Calculated properties

Within HSE06 on r2SCAN geometries, an In atom (neighbours O at 2.06, 2.15, 2.17, 2.18, 2.42 and 2.50 Å; nearest metal In at 3.11 Å; 3.95 Å from the defect) at an O vacancy (charge +1; the missing O was bonded to 2 In, 1 Ga and 1 Zn; nearest metals Ga at 1.5 Å, Zn at 2.0 Å, In at 2.1 Å, In at 2.6 Å and Zn at 3.3 Å) in amorphous InGaZnO4 cooled from the melt at 3 K/ps (remark: not checked against measurements; a learned potential made the glass; this method's Ga and In couplings were 30 to 70% too small in two measured radicals; the isotropic part lacks core polarization; this form is never the stable one in HSE06) is found to have a ¹¹⁵In isotropic hyperfine coupling constant of 100 MHz, a weakest principal hyperfine coupling to the indium-115 nucleus of 95.0 MHz, a second-strongest principal hyperfine coupling to the indium-115 nucleus of 96.0 MHz and a largest-magnitude principal value of the ¹¹⁵In hyperfine tensor of 107 MHz.